Simulation summary

- Ni3Si (Pm-3m), +3.6% biaxial strain in the (111) plane, other dimensions held: PBEsol (remark: doubtful) density of states within about 0.2 eV of the Fermi level 0.488 states/eV per atom